[HSE] Y₂BiO₂ (I4/mmm): density of electronic states g(E) within roughly 0.4 eV on either side of the Fermi level = 0.113 states/eV per atom
[EAM (force field)] Pd₄Au₅ (I4/mmm): lowest zone-center optical phonon frequency (negative if imaginary) = 77.38 1/cm